Relaxed structures from a DFT study of As on Ga's site near the interface of Al2O3 on In0.5Ga0.5As(110)

They can include metastable forms and reference structures, such as a clean host or a free molecule. Learned potentials proposed many of the starting structures, and made any amorphous part.

A periodic cell (Al120As109Ga59H8In48O180, charge +1, net moment 1 μB), relaxed in HSE06:
524
Lattice="11.849 12.4576 0 -11.849 12.4576 0 0.4713 -0.3127 30.4117" pbc="T T T"
As 1.662 4.133 0.148
As 1.662 16.591 0.149
As 1.641 8.23 0.192
As -4.485 8.26 0.182
As 7.366 8.258 0.182
As 1.636 20.689 0.195
As -10.207 12.439 0.312
As 1.646 12.441 0.31
As -4.029 16.59 0.426
As 7.821 16.594 0.425
Ga 3.11 6.192 0.487
Ga 3.107 18.65 0.49
Ga -2.765 14.358 0.639
Ga 9.084 14.364 0.636
Ga -2.943 6.453 0.655
Ga -2.895 10.02 0.722
Ga 8.952 10.02 0.724
Ga -2.946 18.904 0.653
Ga -9.109 10.298 0.829
Ga 2.743 10.298 0.821
As -4.087 12.275 0.831
As 7.767 12.276 0.836
Ga -9.078 14.557 0.869
Ga 2.775 14.557 0.868
H -3.262 12.29 2.105
H 8.594 12.296 2.108
In 0.242 4.138 2.354
In 0.29 8.222 2.437
In 0.241 16.585 2.354
In 0.285 20.672 2.438
In -5.771 8.213 2.47
In 6.07 8.211 2.462
In -11.667 12.365 2.491
In 0.186 12.36 2.49
In -5.717 16.62 2.493
In 6.134 16.625 2.493
As -1.341 2.038 2.619
As -1.394 6.202 2.553
As 4.459 6.165 2.581
As -1.38 10.244 2.635
As -7.423 10.259 2.611
As 4.427 10.259 2.607
As -1.341 14.489 2.621
As -7.369 14.572 2.622
As 4.483 14.576 2.623
As 4.459 18.626 2.58
As -1.395 18.653 2.55
As -1.379 22.701 2.644
In -5.986 12.396 2.693
In 5.859 12.397 2.685
As 1.71 4.118 4.573
Ga -2.792 6.189 4.628
As -4.199 8.242 4.585
As 1.754 8.219 4.618
As 7.649 8.231 4.582
Ga 8.982 10.313 4.633
As -10.108 12.396 4.618
As 1.743 12.397 4.62
Ga -2.825 14.469 4.639
Ga 9.023 14.485 4.632
As -4.171 16.557 4.611
As 1.711 16.572 4.573
As 7.68 16.567 4.612
Ga -2.794 18.629 4.621
As 1.757 20.674 4.612
Ga 3.143 6.152 4.654
Ga -8.759 10.305 4.693
Ga -2.833 10.312 4.652
Ga 3.084 10.305 4.685
As -4.23 12.399 4.664
As 7.618 12.409 4.664
Ga -8.764 14.512 4.69
Ga 3.084 14.506 4.687
Ga 3.148 18.603 4.655
As -1.461 2.03 6.708
In 0.14 4.11 6.666
As -1.459 6.176 6.716
As 4.478 6.153 6.729
In -5.769 8.235 6.687
In 0.13 8.249 6.668
In 6.054 8.234 6.658
As -7.358 10.32 6.718
As -1.458 10.332 6.705
As 4.481 10.321 6.724
In 0.143 12.402 6.691
In 6.046 12.414 6.75
In -11.68 12.451 6.704
As -1.462 14.467 6.712
In -5.765 16.547 6.7
In 0.14 16.535 6.665
In 6.085 16.555 6.701
As -1.459 18.611 6.71
As 4.484 18.619 6.725
In 0.16 20.653 6.677
As -1.408 22.785 6.665
In -5.78 12.411 6.772
As -7.383 14.486 6.751
As 4.463 14.496 6.755
As 1.705 4.1 8.776
Ga -2.813 6.188 8.802
Ga 3.078 6.174 8.769
As 7.63 8.146 8.782
As -4.183 8.254 8.774
As 1.711 8.25 8.758
Ga -8.737 10.319 8.763
Ga -2.818 10.329 8.775
Ga 3.082 10.32 8.764
As 9.001 10.33 8.768
As -10.105 12.404 8.782
As -4.19 12.4 8.839
As 1.721 12.401 8.783
Ga -8.755 14.5 8.822
Ga -2.81 14.457 8.803
Ga 3.079 14.483 8.822
Ga 9.067 14.547 8.806
As -4.194 16.519 8.798
As 1.705 16.551 8.775
As 7.656 16.575 8.8
Ga -2.786 18.555 8.803
Ga 3.095 18.612 8.769
As 1.736 20.703 8.755
As 7.621 12.511 8.854
As 4.464 6.155 10.811
In -5.781 8.234 10.85
As -7.354 10.324 10.796
As -1.475 10.332 10.842
As 4.482 10.325 10.794
As 4.472 18.624 10.814
In 0.153 20.672 10.833
In 0.157 -0.01 10.856
As -1.464 2.041 10.897
In 0.149 4.105 10.891
As -1.456 6.175 10.886
In 6.035 8.231 10.886
In 0.135 8.262 10.857
In -5.799 12.424 10.913
In 0.138 12.401 10.874
As -7.403 14.482 10.907
As -1.466 14.476 10.888
As 4.436 14.498 10.907
In -5.789 16.541 10.883
In 0.149 16.528 10.891
In 6.062 16.551 10.886
As -1.454 18.609 10.892
As -1.457 22.789 10.865
In 6.014 12.429 10.955
Ga 3.116 6.173 12.875
As 1.761 8.258 12.903
Ga -8.681 10.321 12.861
Ga -2.928 10.35 12.852
Ga 3.161 10.322 12.873
Ga 8.872 10.35 12.873
As -10.097 12.367 12.936
As 1.756 12.371 12.94
Ga 3.117 18.629 12.868
As 1.755 20.719 12.897
As 1.768 4.093 12.956
Ga -2.843 6.174 12.956
As -4.235 8.229 12.957
As 7.61 8.216 12.962
As -4.26 12.441 13.018
As 7.585 12.457 13.027
Ga -8.732 14.459 13.018
Ga -2.858 14.478 12.959
Ga 3.114 14.458 13.027
Ga 8.99 14.498 12.97
As 1.767 16.55 12.956
As -4.239 16.558 12.993
As 7.611 16.571 12.996
Ga -2.847 18.613 12.961
As -1.573 22.749 14.846
In 0.099 8.325 14.934
As -1.577 10.291 14.862
As -7.268 10.392 14.877
As 4.588 10.395 14.878
In 0.005 12.343 14.887
In 11.854 12.35 14.886
In 0.094 20.773 14.925
As -1.385 2.055 14.965
In 0.196 4.11 15.041
As -1.413 6.176 14.995
As 4.385 6.163 14.983
In -5.842 8.218 15.047
As -1.388 14.506 14.961
In 0.194 16.556 15.04
As -1.415 18.625 14.995
As 4.381 18.627 14.98
In 6 8.215 15.059
In -5.847 16.542 15.096
In 6.002 16.551 15.1
As -7.392 14.456 15.152
As 4.459 14.465 15.158
In -5.613 12.452 15.313
In 6.228 12.459 15.328
Ga 2.612 6.448 16.699
Ga -8.834 10.291 16.733
Ga 3.024 10.3 16.738
Ga 2.608 18.904 16.697
Ga -2.919 10.275 16.936
Ga 8.93 10.275 16.932
As -10.219 12.365 16.916
As 1.63 12.367 16.919
Ga -2.835 6.048 17.011
Ga -9.044 14.493 17.026
Ga 2.805 14.492 17.03
As -3.951 16.32 16.955
As 7.9 16.325 16.958
Ga -2.837 18.5 17.011
As 1.378 8.482 17.138
As 1.365 20.934 17.131
As -4.279 8.086 17.175
As 7.575 8.085 17.175
As 1.487 4.254 17.326
Ga -2.3 14.271 17.262
Ga 9.555 14.276 17.269
As 1.484 16.71 17.325
As -4.034 12.454 17.442
As 7.822 12.455 17.441
H -7.889 10.381 18.004
H 3.979 10.404 18
H -4.742 16.447 18.237
H 7.112 16.454 18.242
O 3.583 6.632 18.336
O -1.523 9.977 18.298
O 3.578 19.091 18.335
O -1.523 22.439 18.294
O -1.074 2.804 18.449
O -1.08 15.255 18.445
O -1.895 17.992 18.849
O -1.893 5.537 18.853
O -8.459 13.91 18.9
O 3.391 13.909 18.902
Al -0.539 4.416 19.081
O -1.388 12.916 19.057
O 10.466 12.922 19.051
O -6.871 16.516 19.148
O 4.976 16.517 19.147
Al -0.546 16.865 19.073
Al -0.871 11.327 19.221
Al 10.979 11.331 19.218
Al -9.755 12.593 19.29
Al 2.094 12.591 19.291
Al 3.792 5.28 19.414
Al 3.789 17.74 19.413
Al 3.857 7.844 19.579
Al -4.816 8.441 19.625
Al 7.034 8.44 19.625
O -6.69 9.024 19.586
O 5.16 9.021 19.585
Al 3.857 20.304 19.577
Al -2.118 9.096 19.735
O -3.807 9.867 19.695
O 8.042 9.868 19.693
O 0.791 11.168 19.73
Al -2.117 21.555 19.732
O 0.791 23.628 19.728
O -3.096 7.654 19.876
O -3.094 20.112 19.873
Al -0.695 1.806 19.957
Al -0.698 14.259 19.956
Al -7.835 15.135 19.999
Al 4.013 15.137 20
O -5.588 11.561 20.076
O 6.26 11.562 20.074
O 2.774 4.081 20.236
O -8.655 11.273 20.25
O 2.772 16.539 20.236
O 1.097 1.355 20.271
Al -2.859 6.021 20.256
O 2.29 8.36 20.347
Al -6.999 10.609 20.34
Al 4.85 10.608 20.338
O 3.194 11.27 20.25
O 1.096 13.811 20.271
Al -2.858 18.479 20.255
O 2.29 20.822 20.343
O 0.711 5.702 20.421
O -5.921 14.75 20.426
O 5.927 14.751 20.425
Al -5.618 16.467 20.411
Al 6.229 16.468 20.409
O 0.714 18.164 20.424
O -4.511 5.377 20.539
O 4.519 6.499 20.526
Al 1.881 10.1 20.538
O -4.509 17.834 20.538
O 4.516 18.958 20.524
Al 1.882 22.561 20.537
O -0.919 3.597 20.728
O -0.572 8.528 20.676
O -0.92 16.055 20.724
O -0.572 20.989 20.673
O -1.785 10.723 20.774
O 10.064 10.726 20.77
Al -3.76 11.19 20.776
Al 8.087 11.191 20.774
Al -5.541 13.126 20.771
Al 6.306 13.127 20.771
Al 0.783 7.389 20.905
Al 0.784 19.85 20.906
O -3.812 12.973 21.121
O 8.036 12.973 21.12
O -5.16 7.942 21.396
O 6.691 7.941 21.396
Al 1.654 4.613 21.496
Al 1.653 17.073 21.495
Al 5.929 6.317 21.611
Al 5.927 18.776 21.61
O 10.661 13.649 21.693
O -1.188 13.651 21.695
O -8.312 14.595 21.679
O 3.536 14.597 21.68
Al 1.845 1.782 21.797
Al 1.844 14.241 21.796
O -2.027 5.922 21.871
O -6.413 16.958 21.924
O 5.433 16.959 21.922
O -2.026 18.38 21.87
Al -0.674 9.936 21.982
Al -0.675 22.395 21.98
O -6.881 10.18 22.111
O 4.97 10.18 22.109
O -6.62 12.863 22.084
O 5.227 12.863 22.083
Al -1.641 4.189 22.24
O 1.183 9.953 22.154
Al -2.843 13.858 22.237
Al 9.005 13.858 22.237
Al -1.64 16.646 22.238
O 1.182 22.412 22.153
O -4.103 10.477 22.405
O 7.747 10.477 22.403
O 1.13 3.198 22.521
O 1.128 15.657 22.52
Al -5.404 9.249 22.553
Al 6.445 9.249 22.552
O -3.11 15.591 22.61
O 8.739 15.59 22.611
O 2.614 5.433 22.723
O 0.564 7.074 22.715
O 2.612 17.892 22.724
O 0.564 19.537 22.716
Al -1.224 7.143 23.003
O -10.444 12.957 22.965
O 1.405 12.959 22.965
Al -7.039 14.422 23
Al 4.809 14.422 23
Al -1.224 19.601 23.003
Al -0.391 12.873 23.061
Al 11.458 12.873 23.06
O 5.185 6.587 23.177
O -1.43 8.871 23.191
Al -7.101 11.6 23.244
Al 4.748 11.599 23.242
O 5.184 19.045 23.176
O -1.431 21.329 23.188
Al 4.311 5.024 23.341
O -0.815 11.234 23.298
O 11.033 11.234 23.297
Al 4.309 17.482 23.34
O -0.724 4.377 23.721
Al 1.955 9.659 23.72
O -2.915 12.887 23.716
O 8.934 12.886 23.715
O -0.724 16.837 23.72
Al 1.954 22.118 23.719
O 2.88 8.177 23.833
O 2.88 20.636 23.833
Al 1.955 6.615 23.918
O -5.41 14.417 23.892
O 6.438 14.416 23.891
Al 1.955 19.074 23.918
Al -3.903 11.382 23.958
Al 7.946 11.381 23.957
O -7.583 15.868 24.047
O 4.267 15.869 24.047
O -8.656 10.895 24.135
O 3.195 10.892 24.135
Al -4.26 15.748 24.113
Al 7.588 15.746 24.113
O -5.724 8.724 24.183
O 6.126 8.724 24.182
O -5.603 11.681 24.194
O 6.246 11.68 24.192
O -7.769 13.187 24.164
O 4.08 13.186 24.164
Al 0.459 2.987 24.298
Al 0.459 15.447 24.298
O -0.676 1.552 24.369
Al 4.515 7.644 24.404
O -0.676 14.011 24.37
Al 4.515 20.102 24.404
Al -9.512 13.018 24.488
Al 2.337 13.021 24.488
O -1.732 6.7 24.62
Al -1.138 10.035 24.601
O -1.732 19.159 24.62
Al -1.139 22.493 24.6
O -4.924 17.201 24.658
O 6.925 17.199 24.657
O 3.586 6.022 24.91
O 0.689 9.683 24.915
O 3.585 18.481 24.91
O 0.687 22.14 24.914
O 2.053 2.233 24.962
O -2.987 10.273 24.958
O 8.862 10.273 24.958
O 2.054 14.693 24.962
Al -2.349 13.732 25.226
Al 9.499 13.731 25.226
Al -0.622 5.329 25.26
Al -5.856 13.121 25.272
Al 5.991 13.118 25.272
Al -0.622 17.788 25.259
O 0.897 6.391 25.39
O -3.037 15.366 25.351
O 8.811 15.365 25.351
O 0.897 18.85 25.39
Al -8.163 15.241 25.578
Al 3.687 15.243 25.579
O 0.234 3.835 25.855
Al -5.305 8.495 25.898
Al 6.545 8.496 25.898
O 0.234 16.294 25.855
Al -8.535 11.026 25.973
Al 3.315 11.028 25.972
O -9.803 12.257 26.042
O 2.047 12.257 26.041
O -4.14 12.918 25.956
O 7.709 12.916 25.955
O -4.332 7.001 26.07
O -7.037 8.165 26.122
O 4.812 8.166 26.122
O -4.331 19.459 26.071
Al -2.583 7.021 26.15
Al -2.583 19.48 26.151
O -6.929 11.461 26.308
O 4.922 11.464 26.306
O -6.844 14.254 26.34
O 5.007 14.255 26.339
Al -5.006 17.758 26.286
Al 6.842 17.757 26.286
O -1.082 10.311 26.377
O -1.082 22.769 26.376
Al 3.773 5.609 26.64
Al 3.773 18.067 26.64
O 2.986 3.984 26.736
O 2.986 16.443 26.737
O -1.659 5.639 26.755
O 2.515 9.709 26.821
Al 0.649 9.943 26.768
Al -2.873 10.09 26.781
Al 8.976 10.091 26.781
O -1.659 18.098 26.755
O 2.514 22.166 26.821
Al 0.648 22.4 26.768
O -4.72 9.807 26.916
O 7.129 9.808 26.916
O -1.77 13.864 26.876
O 10.078 13.862 26.876
O 5.364 5.43 27.071
Al 1.175 6.812 27.136
O 5.363 17.887 27.07
Al 1.175 19.27 27.136
Al 1.316 3.664 27.246
Al -2.876 15.496 27.153
Al 8.973 15.496 27.152
Al 1.315 16.122 27.246
O -2.405 8.361 27.275
O -2.405 20.819 27.277
O 2.891 6.96 27.43
O 2.891 19.418 27.431
Al 3.73 8.563 27.509
O -4.13 16.75 27.483
O 7.718 16.75 27.482
Al 3.73 21.02 27.509
O 0.298 8.271 27.58
O 0.297 20.728 27.581
Al -6.099 10.723 27.683
Al 5.751 10.725 27.682
Al -3.937 12.788 27.718
Al 7.913 12.788 27.717
O 0.938 1.972 27.817
Al -10.095 12.775 27.817
Al 1.754 12.775 27.817
O 0.938 14.431 27.817
O 0.736 5.264 27.944
O 0.736 17.722 27.944
O -2.783 11.459 27.973
O 0.496 11.456 27.957
O 9.066 11.458 27.974
O 0.494 23.914 27.958
Al -6.895 13.655 28.081
Al 4.955 13.656 28.081
Al -0.77 1.849 28.231
O 3.387 13.004 28.248
Al -0.769 14.306 28.232
O -1.454 3.497 28.306
Al -0.999 5.199 28.338
O -5.572 12.322 28.293
O 6.278 12.323 28.293
O -8.464 13.003 28.252
O -3.813 14.434 28.271
O 8.036 14.434 28.271
O -1.454 15.955 28.307
Al -0.998 17.657 28.338
O -7.115 9.572 28.474
O 4.735 9.573 28.473
Al -1.191 8.245 28.608
Al -1.191 20.703 28.61
Al -1.133 11.473 28.77
Al 10.716 11.474 28.772
Al -4.904 15.76 28.851
Al 6.946 15.761 28.852
O -6.421 15.009 29.029
O 5.429 15.009 29.03
O -1.342 6.596 29.34
O -1.343 19.053 29.341
O -1.271 9.805 29.477
O -1.156 13.159 29.493
O 10.692 13.161 29.493
O -1.272 22.263 29.481
H 4.66 5.887 29.754
H 4.655 18.35 29.754
